Within PET-MAD-S 1.6 (machine-learned potential), monoclinic ordered Zn₀.₅Hg₀.₅B₂CSi (space group Pm) (remark: doubtful: the cell and its end members may not have kept one structure) is found to have an energy of mixing from HgB2CSi and ZnB2CSi in the Pmn21 structure of 2.976 meV/atom.